yttrium phosphide YP2 [P2_1/c, monoclinic] by r2SCAN meta-GGA => 46 component of the elastic stiffness tensor in Voigt notation -3.9 GPa
Sc-Ag-Zn compound Sc8Ag2Zn [C2/m, monoclinic] by r2SCAN meta-GGA => 44 component of the elastic stiffness tensor in Voigt notation 48.9 GPa, 55 component of the elastic stiffness tensor in Voigt notation 25.3 GPa, 66 component of the elastic stiffness tensor in Voigt notation 44.3 GPa, 15 component of the elastic stiffness tensor in Voigt notation -2.8 GPa, 25 component of the elastic stiffness tensor in Voigt notation -0.4 GPa, 35 component of the elastic stiffness tensor in Voigt notation 3.0 GPa
nickel palladium fluoride Ni2PdF6 [P4_2/mnm, tetragonal] by r2SCAN+U => 11 component of the elastic stiffness tensor in Voigt notation 125 GPa, 12 component of the elastic stiffness tensor in Voigt notation 114 GPa, 13 component of the elastic stiffness tensor in Voigt notation 92.0 GPa, 33 component of the elastic stiffness tensor in Voigt notation 201 GPa, 44 component of the elastic stiffness tensor in Voigt notation 31.0 GPa, 66 component of the elastic stiffness tensor in Voigt notation 95.0 GPa
ordered Mg0.5Hg0.5SnP2 [I-4, tetragonal] by r2SCAN+rVV10 => 11 component of the elastic stiffness tensor in Voigt notation 92.2 GPa, 12 component of the elastic stiffness tensor in Voigt notation 53.9 GPa, 13 component of the elastic stiffness tensor in Voigt notation 54.0 GPa, 33 component of the elastic stiffness tensor in Voigt notation 90.3 GPa, 44 component of the elastic stiffness tensor in Voigt notation 41.5 GPa, 66 component of the elastic stiffness tensor in Voigt notation 41.0 GPa
Zr5Co4 [C2/m] by r2SCAN meta-GGA => 11 component of the elastic stiffness tensor in Voigt notation 139 GPa, 12 component of the elastic stiffness tensor in Voigt notation 114 GPa, 13 component of the elastic stiffness tensor in Voigt notation 120 GPa, 22 component of the elastic stiffness tensor in Voigt notation 151 GPa, 23 component of the elastic stiffness tensor in Voigt notation 125 GPa, 33 component of the elastic stiffness tensor in Voigt notation 163 GPa
titanium dioxide(B) [C2/m, monoclinic] by r2SCAN meta-GGA => 44 component of the elastic stiffness tensor in Voigt notation 59.5 GPa, 55 component of the elastic stiffness tensor in Voigt notation 53.1 GPa, 66 component of the elastic stiffness tensor in Voigt notation 53.3 GPa, 15 component of the elastic stiffness tensor in Voigt notation 0.9 GPa, 25 component of the elastic stiffness tensor in Voigt notation -8.1 GPa, 35 component of the elastic stiffness tensor in Voigt notation 0.0 GPa
ordered Sr0.5Ca0.5O [R-3m, rhombohedral] by r2SCAN meta-GGA => 11 component of the elastic stiffness tensor in Voigt notation 189 GPa, 12 component of the elastic stiffness tensor in Voigt notation 59.1 GPa, 13 component of the elastic stiffness tensor in Voigt notation 60.3 GPa, 33 component of the elastic stiffness tensor in Voigt notation 195 GPa, 44 component of the elastic stiffness tensor in Voigt notation 71.7 GPa, 14 component of the elastic stiffness tensor in Voigt notation 3.2 GPa
BaAu2GeS4 [C222_1, orthorhombic] by r2SCAN meta-GGA => 44 component of the elastic stiffness tensor in Voigt notation 8.7 GPa, 55 component of the elastic stiffness tensor in Voigt notation 18.9 GPa, 66 component of the elastic stiffness tensor in Voigt notation 15.2 GPa
lanthanum bismuth indium selenide LaBiIn2Se4 [P2/m, monoclinic] by r2SCAN+rVV10 => 11 component of the elastic stiffness tensor in Voigt notation 69.4 GPa, 12 component of the elastic stiffness tensor in Voigt notation 21.9 GPa, 13 component of the elastic stiffness tensor in Voigt notation 30.1 GPa, 22 component of the elastic stiffness tensor in Voigt notation 71.3 GPa, 23 component of the elastic stiffness tensor in Voigt notation 28.8 GPa, 33 component of the elastic stiffness tensor in Voigt notation 51.4 GPa
Y3BC3 [P4/mmm] by r2SCAN meta-GGA (remark: elastically unstable) => 11 component of the elastic stiffness tensor in Voigt notation 249 GPa, 12 component of the elastic stiffness tensor in Voigt notation 55.4 GPa, 13 component of the elastic stiffness tensor in Voigt notation 53.2 GPa, 33 component of the elastic stiffness tensor in Voigt notation 264 GPa, 44 component of the elastic stiffness tensor in Voigt notation -31.7 GPa, 66 component of the elastic stiffness tensor in Voigt notation 96.8 GPa
Nb-V-Pt compound Nb5VPt2 [P-4m2, tetragonal] by r2SCAN meta-GGA => 11 component of the elastic stiffness tensor in Voigt notation 398 GPa, 12 component of the elastic stiffness tensor in Voigt notation 127 GPa, 13 component of the elastic stiffness tensor in Voigt notation 114 GPa, 33 component of the elastic stiffness tensor in Voigt notation 390 GPa, 44 component of the elastic stiffness tensor in Voigt notation 75.1 GPa, 66 component of the elastic stiffness tensor in Voigt notation 71.0 GPa
Nb-Ru-Rh-Sn compound NbRuRhSn [I-4m2, tetragonal] by r2SCAN meta-GGA => 11 component of the elastic stiffness tensor in Voigt notation 292 GPa, 12 component of the elastic stiffness tensor in Voigt notation 202 GPa, 13 component of the elastic stiffness tensor in Voigt notation 170 GPa, 33 component of the elastic stiffness tensor in Voigt notation 349 GPa, 44 component of the elastic stiffness tensor in Voigt notation 72.5 GPa, 66 component of the elastic stiffness tensor in Voigt notation 150 GPa
ordered Mg2.5Zn0.5Cu2 [P4/mmm, tetragonal] by r2SCAN meta-GGA => 11 component of the elastic stiffness tensor in Voigt notation 95.5 GPa, 12 component of the elastic stiffness tensor in Voigt notation 63.0 GPa, 13 component of the elastic stiffness tensor in Voigt notation 59.8 GPa, 33 component of the elastic stiffness tensor in Voigt notation 94.9 GPa, 44 component of the elastic stiffness tensor in Voigt notation 68.8 GPa, 66 component of the elastic stiffness tensor in Voigt notation 69.8 GPa
Ba2CuN2 [I4/mmm] by r2SCAN meta-GGA => 11 component of the elastic stiffness tensor in Voigt notation 96.7 GPa, 12 component of the elastic stiffness tensor in Voigt notation 40.6 GPa, 13 component of the elastic stiffness tensor in Voigt notation 42.7 GPa, 33 component of the elastic stiffness tensor in Voigt notation 134 GPa, 44 component of the elastic stiffness tensor in Voigt notation 17.2 GPa, 66 component of the elastic stiffness tensor in Voigt notation 37.0 GPa
strontium rhodium platinum germanide SrRhPtGe2 [I-4m2, tetragonal] by r2SCAN meta-GGA (remark: elastically unstable) => 11 component of the elastic stiffness tensor in Voigt notation 145 GPa, 12 component of the elastic stiffness tensor in Voigt notation 37.4 GPa, 13 component of the elastic stiffness tensor in Voigt notation 69.5 GPa, 33 component of the elastic stiffness tensor in Voigt notation 108 GPa, 44 component of the elastic stiffness tensor in Voigt notation 61.0 GPa, 66 component of the elastic stiffness tensor in Voigt notation -11.0 GPa
C20H22B2N2O14 [P-1, triclinic] by r2SCAN+rVV10 => 45 component of the elastic stiffness tensor in Voigt notation 0.5 GPa, 46 component of the elastic stiffness tensor in Voigt notation 0.2 GPa, 56 component of the elastic stiffness tensor in Voigt notation -2.6 GPa
Ba-Ag-Au compound Ba4Ag2Au [C2/m, monoclinic] by r2SCAN meta-GGA => 11 component of the elastic stiffness tensor in Voigt notation 36.0 GPa, 12 component of the elastic stiffness tensor in Voigt notation 14.4 GPa, 13 component of the elastic stiffness tensor in Voigt notation 13.5 GPa, 22 component of the elastic stiffness tensor in Voigt notation 34.6 GPa, 23 component of the elastic stiffness tensor in Voigt notation 14.6 GPa, 33 component of the elastic stiffness tensor in Voigt notation 17.2 GPa
Li2(BH4)(NH2) [R-3] by r2SCAN meta-GGA => 11 component of the elastic stiffness tensor in Voigt notation 36.1 GPa, 12 component of the elastic stiffness tensor in Voigt notation 15.2 GPa, 13 component of the elastic stiffness tensor in Voigt notation 8.7 GPa, 33 component of the elastic stiffness tensor in Voigt notation 16.6 GPa, 44 component of the elastic stiffness tensor in Voigt notation 7.5 GPa, 14 component of the elastic stiffness tensor in Voigt notation -1.2 GPa
Na3Mn2SbO6 [C2/m, monoclinic] by r2SCAN+U => 46 component of the elastic stiffness tensor in Voigt notation -4.0 GPa
Y-Ir compound Y4Ir3 [R-3m, rhombohedral] by r2SCAN meta-GGA => 11 component of the elastic stiffness tensor in Voigt notation 166 GPa, 12 component of the elastic stiffness tensor in Voigt notation 79.3 GPa, 13 component of the elastic stiffness tensor in Voigt notation 85.3 GPa, 33 component of the elastic stiffness tensor in Voigt notation 145 GPa, 44 component of the elastic stiffness tensor in Voigt notation 58.0 GPa, 14 component of the elastic stiffness tensor in Voigt notation 17.0 GPa
titanium aluminum nitride Ti2AlN [R3m, rhombohedral] by r2SCAN meta-GGA => 11 component of the elastic stiffness tensor in Voigt notation 340 GPa, 12 component of the elastic stiffness tensor in Voigt notation 72.1 GPa, 13 component of the elastic stiffness tensor in Voigt notation 88.0 GPa, 33 component of the elastic stiffness tensor in Voigt notation 319 GPa, 44 component of the elastic stiffness tensor in Voigt notation 130 GPa, 14 component of the elastic stiffness tensor in Voigt notation -9.6 GPa
Sr2Ag(PO4)2 [C2/m, monoclinic] by r2SCAN meta-GGA => 11 component of the elastic stiffness tensor in Voigt notation 126 GPa, 12 component of the elastic stiffness tensor in Voigt notation 51.0 GPa, 13 component of the elastic stiffness tensor in Voigt notation 44.6 GPa, 22 component of the elastic stiffness tensor in Voigt notation 143 GPa, 23 component of the elastic stiffness tensor in Voigt notation 29.0 GPa, 33 component of the elastic stiffness tensor in Voigt notation 112 GPa
V-W-Mo compound V3W3Mo [P-1, triclinic] by r2SCAN meta-GGA => 24 component of the elastic stiffness tensor in Voigt notation 9.8 GPa, 25 component of the elastic stiffness tensor in Voigt notation 20.1 GPa, 26 component of the elastic stiffness tensor in Voigt notation 4.0 GPa, 34 component of the elastic stiffness tensor in Voigt notation -9.4 GPa, 35 component of the elastic stiffness tensor in Voigt notation 6.3 GPa, 36 component of the elastic stiffness tensor in Voigt notation -2.5 GPa
PbSe2 [Pnnm] by r2SCAN+rVV10 (remark: elastically unstable) => 44 component of the elastic stiffness tensor in Voigt notation -2.0 GPa, 55 component of the elastic stiffness tensor in Voigt notation 1.8 GPa, 66 component of the elastic stiffness tensor in Voigt notation 10.2 GPa
strontium nickel oxide SrNi4O8 [R-3m, rhombohedral] by r2SCAN+U => 11 component of the elastic stiffness tensor in Voigt notation 260 GPa, 12 component of the elastic stiffness tensor in Voigt notation 73.6 GPa, 13 component of the elastic stiffness tensor in Voigt notation 40.4 GPa, 33 component of the elastic stiffness tensor in Voigt notation 141 GPa, 44 component of the elastic stiffness tensor in Voigt notation 25.3 GPa, 14 component of the elastic stiffness tensor in Voigt notation -6.2 GPa
(NH4)2Zn(H2P2O7)2·2H2O [P-1, triclinic] by r2SCAN+rVV10 => 44 component of the elastic stiffness tensor in Voigt notation 12.8 GPa, 55 component of the elastic stiffness tensor in Voigt notation 10.4 GPa, 66 component of the elastic stiffness tensor in Voigt notation 12.6 GPa, 14 component of the elastic stiffness tensor in Voigt notation 0.3 GPa, 15 component of the elastic stiffness tensor in Voigt notation 3.6 GPa, 16 component of the elastic stiffness tensor in Voigt notation 12.7 GPa
C16H20Co3N14O12 [P-1, triclinic] by r2SCAN+rVV10 => 24 component of the elastic stiffness tensor in Voigt notation -2.5 GPa, 25 component of the elastic stiffness tensor in Voigt notation 1.5 GPa, 26 component of the elastic stiffness tensor in Voigt notation 10.1 GPa, 34 component of the elastic stiffness tensor in Voigt notation -2.1 GPa, 35 component of the elastic stiffness tensor in Voigt notation -6.9 GPa, 36 component of the elastic stiffness tensor in Voigt notation -1.6 GPa
NiTa2Te2O10 [P-1] by r2SCAN+U => 45 component of the elastic stiffness tensor in Voigt notation -2.7 GPa, 46 component of the elastic stiffness tensor in Voigt notation -6.4 GPa, 56 component of the elastic stiffness tensor in Voigt notation 2.7 GPa
Fe-Co-Ga compound FeCo4Ga5 [P4/mmm, tetragonal] by r2SCAN meta-GGA => 11 component of the elastic stiffness tensor in Voigt notation 277 GPa, 12 component of the elastic stiffness tensor in Voigt notation 108 GPa, 13 component of the elastic stiffness tensor in Voigt notation 123 GPa, 33 component of the elastic stiffness tensor in Voigt notation 209 GPa, 44 component of the elastic stiffness tensor in Voigt notation 99.4 GPa, 66 component of the elastic stiffness tensor in Voigt notation 113 GPa
yttrium magnesium platinum oxide Y2MgPtO6 [P2_1/c, monoclinic] by r2SCAN meta-GGA => 11 component of the elastic stiffness tensor in Voigt notation 265 GPa, 12 component of the elastic stiffness tensor in Voigt notation 151 GPa, 13 component of the elastic stiffness tensor in Voigt notation 111 GPa, 22 component of the elastic stiffness tensor in Voigt notation 309 GPa, 23 component of the elastic stiffness tensor in Voigt notation 132 GPa, 33 component of the elastic stiffness tensor in Voigt notation 268 GPa
Ti-Al compound Ti7Al6 [R-3m, rhombohedral] by r2SCAN meta-GGA => 11 component of the elastic stiffness tensor in Voigt notation 234 GPa, 12 component of the elastic stiffness tensor in Voigt notation 44.3 GPa, 13 component of the elastic stiffness tensor in Voigt notation 64.1 GPa, 33 component of the elastic stiffness tensor in Voigt notation 215 GPa, 44 component of the elastic stiffness tensor in Voigt notation 72.6 GPa, 14 component of the elastic stiffness tensor in Voigt notation 0.0 GPa
Zr2AsPS2 [Imm2, orthorhombic] by r2SCAN meta-GGA => 44 component of the elastic stiffness tensor in Voigt notation 65.8 GPa, 55 component of the elastic stiffness tensor in Voigt notation 60.0 GPa, 66 component of the elastic stiffness tensor in Voigt notation 82.3 GPa